Calculated properties

1. otherwise H-covered Si(001)-2×1, band of the antisymmetric deformation of GeH3 bonded to Ge (4 modes per cell) at the reacting site after the step Ge2H6(g) → GeH3* + GeH3* (at the two atoms of one dimer (bare Ge and bare Ge)), 2.4 nm² cell: rev-vdW-DF2 (remark: the product may have lower forms) mean harmonic wavenumber weighted by IR intensity 846 cm-1
2. a-SiO2 surface at a coverage of 4.1 OH/nm², band of the umbrella of CH3 bonded to Si (3 modes per cell) at the reacting site after the step O-H* + SiMe3(OEt) → O-SiMe3* + EtOH, lateral cell size 1.5 nm²: r2SCAN+rVV10 (remark: such values missed their lab check in r2SCAN+rVV10; one small patch, and a learned potential made the glass; the product may have lower forms) mean harmonic wavenumber weighted by IR intensity 1273 cm-1, harmonic vibrational frequency upon H-to-D isotopic substitution 1015 cm-1